Compound; Symmetry; Case; Functional; Remark; Result
AsOF; Cc; +1% (100) biaxial strain; r2SCAN; -; computed min. direct gap 4.762 eV
ZrCu2Cs2Te4; C222; -; PET-OMat-S (machine-learned potential); -; "arithmetic mean of the Voigt and Reuss shear moduli 13.33 GPa; E_Hill 32.89 GPa; Poisson's ratio (Voigt–Reuss–Hill average) 0.233; longitudinal wave speed cL in a polycrystal 2.693 km/s; aggregate shear-wave velocity VS 1.588 km/s; θD from the mean sound velocity 160.6 K"
Ga3In5Te4Se4; P3m1; -; rev-vdW-DF2; -; V/N 31.1 Å³ per atom
V2Pb3SrO8; Amm2; -; SevenNet-0 (machine-learned potential); doubtful: it relaxed to a cell whose proportions differ from the given one's by over 8%; V/N 14.3 Å³ per atom